DFT results

formula, system, method, remark, result
amorphous Al2O3 network, "reaction Al-O + NH3 → Al-NH2 + H-O of one molecule with one Al-O bond, encounter complex before reaction at one 1.83 Å bond selected for a low-lying TS, attacked Al centre with 5 O ligands, departing O linked to 3 Al at 118° and 148° to that bond", r²SCAN+rVV10, a learned potential made the glass; other bonds change too, Al(attacked)–O(leaving) distance 3.07 Å; Al···N separation of the attacked centre and the guest molecule's N 1.93 Å; interatomic distance between the reacting molecule's N and the migrating H 1.02 Å; leaving O–transferred H separation 2.13 Å
"detachment of OH from surface-bound Ru(OH), with both OH and Ru staying adsorbed, on Ru(10-11)", -, RPBE//rev-vdW-DF2, this method puts whole depositions too far uphill, Δ_rE for separately adsorbed species 0.48 eV
gaseous Si(nBu)F3⁻, "doublet, anion of: butyltrifluorosilane", ωB97X-D3(BJ), the ion is at best metastable, Hirshfeld atomic charge of Si 0.19 e; Hirshfeld charge on the butyl ligand -0.29 e; lowest Hirshfeld partial charge on any F atom -0.31 e; highest Hirshfeld charge on any F atom -0.28 e; Hirshfeld spin population on the Si atom 0.66; Hirshfeld spin population on the butyl ligand 0.10
Cl occupying the oxygen site in amorphous 2:1:2 In-Ga-Zn oxide, "where the host O had bonds of 2.01 Å to Zn and 2.08, 2.19 and 2.24 Å to In, Fermi level at the bottom of the conduction band, with respect to 1/2 Cl2 and 1/2 O2", r2SCAN meta-GGA, a learned potential made the glass; not checked against measurements; one site in one model, formation energy of the defect in the +1 charge state 1.87 eV
boron–rhenium neutral-atom pair in isolation, "lowest-energy state found, zero impact parameter, as a function of c.m. collision energy", scalar-relativistic ωB97M-V, "not checked against measurements; lacks spin-orbit coupling, which matters here", distance of closest approach at 1 eV 1.427 Å; distance of closest approach at 3 eV 1.362 Å; distance of closest approach at 10 eV 1.228 Å; distance of closest approach at 30 eV 1.052 Å; distance of closest approach at 100 eV 0.821 Å; distance of closest approach at 300 eV 0.615 Å
gaseous CClBr, name: bromochloromethylene, binary-encounter-Bethe (BEB) theory on Hartree-Fock orbitals with an ωB97M-V threshold, not checked against measurements, total electron-impact ionization cross section at 70 eV 8.67 Å²; total electron-impact ionization cross section at 100 eV 8.28 Å²; total electron-impact ionization cross section at 200 eV 6.38 Å²; total electron-impact ionization cross section at 500 eV 3.64 Å²; total electron-impact ionization cross section at 1000 eV 2.18 Å²
"hydroxylated β-Ga2O3(010), with 5.8 terminal OH and 5.8 bridging OH per nm²", "reaction O-H* + Hf(NMe2)4 → O-Hf(NMe2)3* + HNMe2 (first ligand exchange), 1.37 nm² cell", RPBE//r²SCAN+rVV10, not checked against measurements; other bonds change too, "reaction energy from separated reactants to separated products -0.03 eV; E(adsorbed products) − E(separated reactants), before desorption 0.16 eV; energy required to desorb the gaseous product -0.19 eV"
pristine (0001) facet of β-phase Si3N4, "Si atom (bonded to 4 Cl, and to N of the surface) of intact adsorbed SiCl4, adsorption density 0.67 nm⁻²", PBEsol ΔSCF on r²SCAN+rVV10 geometries, "its lab check passed, but had no case like this; the surface is metastable, as it has a lower form; at best metastable, as a reacted form is lower; less sure, as electrons probably drifted into a level that the hole pulls down", "Si 2p3/2 BE (vs. E_vac of the adsorbate-free surface, one-point calibration to experiment) 109.58 eV; Si 2p3/2 core-level shift with respect to the substrate line 2.85 eV"